Calculated properties

| Formula | Symmetry | Case | Method | Remark | Result |
|---|---|---|---|---|---|
| amorphous In-Zn oxide (In:Zn = 1:1) | - | hydroxyl's O at interstitial H (charge +1) | LAK ΔSCF on r2SCAN geometries | a learned potential made the glass; some sites aren't minima in HSE06; some sites include a lasting rearrangement of the glass | 1σ width of the O 1s core-level shift (CLS) distribution for 28 sites 0.40 eV |
| alpha-quartz SiO2 | P3221 | Ge on Si's site next to a vacancy of O, net spin 1 μB at charge +1 and 0 μB at charge 0, in a metastable form at charge +1 | hybrid DFT (HSE06) | one charge is never the lowest (negative U); the carrier changes its orbital on the way; such barriers missed their lab check, and real ones can be far lower | Marcus barrier for hole capture in charge state 0 0.08 eV |
| gallium zinc oxide (amorphous, 1 Ga per 1 Zn) | - | O atom (bonded to 1 Ga and 2 Zn; 2.74 Å from the defect) at an O vacancy holding one H (charge +1; as H on metal; the missing O was bonded to 2 Ga and 1 Zn; nearest metals Ga at 1.6 Å, Ga at 2.0 Å, Zn at 2.5 Å, Zn at 3.1 Å and Zn at 3.3 Å) | HSE06 on r2SCAN geometries | such values missed their lab check; a learned potential made the glass | ¹⁷O quadrupolar coupling constant C_Q 5.63 MHz |
| GaN | - | molybdenum interstitial defect, charge +3, spin 3/2, about Cs symmetry, nucleus: Mo with 6 N at 2.04 to 2.45 Å and 5 Ga at 2.44 to 2.69 Å, part of the defect and with the most spin | r2SCAN on HSE06 geometries | transition-metal guests' couplings missed their lab check; the orbital term is left out, and may be large | A_iso(⁹⁵Mo) 66.2 MHz; anisotropic ⁹⁵Mo hyperfine constant b (A∥ = a + 2b) -0.99 MHz |
| homogeneous gas reaction in which MoH(O)2Br and AlH3 swap ligands to yield MoH2(O)2 and AlH2Br | - | - | r2SCAN-D4//ωB97X-D3(BJ) | not checked against measurements | TS enthalpy at 298 K relative to separated reactants (singlet pathway, step 2 of 2) -121.8 kJ/mol |
| gallium zinc oxide (amorphous, 5 Ga per 1 Zn) | - | Zn atom (bonded to 5 O; to 4 O without the defect; 2.55 Å from the defect) at interstitial H (charge +1; as a hydroxyl; nearest metals Ga at 2.4 Å, Zn at 2.5 Å, Zn at 2.5 Å, Ga at 2.6 Å and Ga at 2.8 Å) | DFT (r2SCAN) | such values missed their lab check; a learned potential made the glass | ⁶⁷Zn NMR quadrupolar coupling parameter C_Q -25.4 MHz; EFG asymmetry parameter η 0.20 |
| amorphous indium gallium zinc oxide with an atomic ratio of In:Ga:Zn = 10:1:1 | - | O atom (bonded to 3 In and 1 Ga; 2.98 Å from the defect) at interstitial H (charge +1; as a hydroxyl; nearest metals In at 2.4 Å, In at 2.6 Å, In at 2.7 Å, In at 2.8 Å and In at 3.1 Å) | DFT (r2SCAN) | not checked against measurements; a learned potential made the glass; without the cell's charged background, about 0.2 eV higher per unit of positive charge; with the core hole its sign may differ | initial-state contribution to the O 1s binding energy shift from the average over O atoms in the defect-free film 0.55 eV; ΔE_B(O 1s, initial state) with respect to the same site in the defect-free cell 0.18 eV |
| β-Ga2O3 | C2/m | Zr on Ga's site next to interstitial O, charge -1, on the Ga site with 6 O at 1.94 to 2.07 Å | DFT (r2SCAN) | such values missed their lab check | initial-state O 1s core-level binding energy shift relative to the pristine crystal for an atom 1.0 Å from the defect center -2.07 eV; initial-state O 1s BE shift vs. the perfect crystal (avg. of 2 atoms, 1.9 Å from defect center) -1.08 eV; initial-state O 1s core-level binding energy shift relative to the pristine crystal for an atom 2.4 Å from the defect center -0.22 eV; initial-state O 1s core-level binding energy shift relative to the pristine crystal for an atom 2.6 Å from the defect center -0.23 eV; initial-state O 1s core-level binding energy shift relative to the pristine crystal for an atom 2.8 Å from the defect center -0.99 eV; initial-state O 1s core-level binding-energy shift relative to the perfect crystal (single atom 3.1 Å from the defect center, lower value of the 2 inequivalent sites at that distance) -0.62 eV |
| inward diffusion of O at the Ru(10-11) surface | - | 1.5 O atoms/nm², from its most stable site up to 2.15 Å deep to that 2.15 to 4.3 Å deep | rev-vdW-DF2 | this method missed its lab check | overall electronic energy barrier (w/o ZPVE) 2.26 eV; ΔZPE‡ -0.02 eV; pre-exponential factor k_0 of the rate coefficient at 300 °C 7.5e+12 s⁻¹ |
| Si vacancy with added H near the interface of pseudomorphic Si0.75Ge0.25 on Si(001) | - | 3.4 Å into the Si0.75Ge0.25 from interface 1 | hybrid DFT (HSE06) | one site in one model; not checked against measurements | passivation energy ΔE_pass w.r.t. molecular H2 at E_F − E_VBM = E_g/2 in Si0.75Ge0.25 (< 0 if exothermic) -0.60 eV |
| the reaction Ni(acac)2* → Ni(CH3C(O)CHC(CH2)O)(acac)* + H* on Ni/Si-terminated NiSi(111) precovered with 3.9 CH3 per nm² | - | 1.54 nm² cell, acac: acetylacetonate | harmonic transition-state theory on r2SCAN+rVV10//rev-vdW-DF2 | the same calculation in rev-vdW-DF2 missed its lab check on clean surfaces' barriers; may be too fast, as any rise to the separated fragments isn't counted | log10 of the rate constant of the forward reaction in s⁻¹ at 200 °C 1.4; log10 of the rate constant of the forward reaction in s⁻¹ at 300 °C 3.3; log10 of the rate constant of the forward reaction in s⁻¹ at 400 °C 4.8 |
| bare InN(10-10) surface | - | reaction C3H8(g) → CH(CH3)2* + H* (dissociative adsorption; CH(CH3)2 goes to the In atom and H to the N atom) at two top atoms that face each other across a trough (bare In and bare N), 1.61 nm² cell | rev-vdW-DF2//r2SCAN+rVV10 | r2SCAN+rVV10 missed its lab check on barriers | energy barrier measured from the adsorbed state 0.79 eV; TS energy vs. separated reactants 0.42 eV; reverse barrier 1.49 eV; max(E_j − E_i) over all states i and later states j of the reaction path 0.79 eV |
| non-crystalline Al2O3 layer over a non-crystalline InGaZnO4 underlayer | - | Zn atom (bonded to 4 O at 1.97 to 2.03 Å; 1.9 Å from the defect's centre; 4.1 Å into the amorphous InGaZnO4 from the interface) at an O vacancy (charge +2; 3.9 Å into the amorphous InGaZnO4 from the interface) in a stack | HSE06 ΔSCF | atoms' shifts narrowly missed their lab check; one small model of the interface; includes a wider rearrangement of the stack; an unsure alignment | Zn 2p core-electron binding energy shift (ΔCEBE), zeroed at the interior average of the amorphous InGaZnO4 film without the defect 0.58 eV |
| otherwise Cl-covered Ge(001)-2×1 | - | gain peak (mostly the antisymmetric Si-H stretch of SiH3 bonded to Ge) in the infrared difference spectrum (after less before, reacting groups only, field normal to the surface, 20 cm-1 line width) of the step SiH4(g) → SiH3* + H* (at the two atoms of one dimer (bare Ge and bare Ge)), 2.6 nm² cell | r2SCAN+rVV10 | not checked against measurements; the product may have lower forms | IR intensity increase ΔI per cell, as one line of the same peak height 1.2 km/mol |
| aqueous half-reaction [Ni(NH3)(H2O)5]³⁺ + e⁻ → [Ni(NH3)(H2O)5]²⁺ | - | - | r2SCAN-D4/SMD//B3LYP-D4 with 12 explicit outer waters | the method's mean absolute error on like measurements is 0.30 V | standard reduction potential vs. SHE 1.83 V |
| C-type Y2O3 | - | germanium substituting for yttrium complexed with germanium substituting for yttrium, charge -1, spin 1/2, on the Y site with 6 O at a mean 2.28 Å and the Y site with 6 O at a mean 2.28 Å, about C1 symmetry, nucleus: O with 1 Ge at 1.87 Å and 3 Y at 2.36 to 2.45 Å, 1.87 Å from the atom with the most spin | hybrid DFT (HSE06) | this charge is never the stable one | smallest-magnitude principal value of the ¹⁷O hyperfine tensor -56.0 MHz; ¹⁷O A-tensor eigenvalue of intermediate magnitude -56.3 MHz; ¹⁷O HFC principal value A_ii (greatest in magnitude) -108 MHz; core contribution to the ¹⁷O Fermi contact term 13.3 MHz |
| orthorhombic antipolar Hf0.5Zr0.5O2 (space group No. 61, Pbca) containing barium on 6.25% and niobium on 12.5% of its cation sites | - | stress-free, one quasi-random Hf13Zr13Nb4Ba2O64 cell | HSE06 on r2SCAN+rVV10 geometries | not checked against measurements | computed energy band gap (counting any defect levels) 3.86 eV |
| V_O containing one H in a-SnO2 | - | mean over 7 sites with 3 Sn around the site, Fermi level at the conduction band minimum, against ½O2 and ½H2 | hybrid DFT (HSE06) | a learned potential made the glass; not checked against measurements | E^f (q = +1) 2.69 eV |
| reaction SiH2I2* → SiHI2* + H* on Si-terminated IrSi(011) (axes b < a < c) precovered with 8.9 Cl per nm² | - | 1.57 nm² cell | RPBE//rev-vdW-DF2 | only an estimate, as no saddle converged; it binds differently on the clean surface | transition-state energy relative to that on the clean surface, both referenced to the gas phase 2.34 eV |
| ferroelectric orthorhombic HfO2 | - | aluminum substituting for hafnium complexed with scandium substituting for hafnium, charge -1, spin 1/2, about C1 symmetry, nucleus: O with 1 Al at 1.91 Å, 1 Hf at 2.29 Å and 1 Sc at 2.57 Å, with the most spin | r2SCAN on HSE06 geometries | this charge is never the stable one; the electron may be partly the host's own | C_Q(¹⁷O) -11.3 MHz; spin-up minus spin-down electron count in the atom's Voronoi cell 0.707 electrons |
| oxygen vacancy (V_O) in amorphous gallium zinc oxide with Ga:Zn = 1:5 | - | 150-atom sample no. 1 | HSE06 (relaxed in HSE06) + transition-state theory with r2SCAN prefactors | a learned potential made the glass; not checked against measurements | log10 of the diffusion prefactor in cm²/s (charge +2, 100 to 400 °C) -1.4 |
| gaseous Ir(OMe)2 | - | name: dimethoxoiridium | binary-encounter-Bethe (BEB) theory on G0W0 levels//ωB97X-D3(BJ) | not checked against measurements; a ground state's spin is unsure | total electron-impact ionization cross section at 10 eV 0.791 Å²; total electron-impact ionization cross section at 12 eV 1.86 Å²; total electron-impact ionization cross section at 15 eV 3.83 Å²; total electron-impact ionization cross section at 20 eV 7.29 Å²; total electron-impact ionization cross section at 30 eV 12.2 Å²; total electron-impact ionization cross section at 50 eV 16.2 Å² |
| homogeneous gas reaction in which TaH3(CH3O)2 and AlH3 swap ligands to yield TaH4(CH3O) and AlH2(CH3O) | - | - | ωB97X-D3(BJ) | - | r(Ta–H) for the bond formed in the first product 1.75 angstrom; Mayer bond order (MBO) of the newly formed Ta–H bond in the first product 0.97; Hirshfeld charge of Ta in the first product 0.60 e; distance between the newly bonded Al and O atoms in the second product 1.69 angstrom; Mayer bond order between the newly bonded Al and O atoms in the second product 1.17; charge on the aluminum centre in the second product by Hirshfeld partitioning 0.56 e |
| one F atom replacing one O atom in amorphous In-Ga-Zn oxide (In:Ga:Zn atomic ratio 1:2:1) | - | - | hybrid DFT (HSE06) | a learned potential made the glass; not checked against measurements; a lower hop is often missed; one hop doesn't show how mobile it is | SD of the lowest hop barrier over sites, F hopping at charge +1 0.41 eV |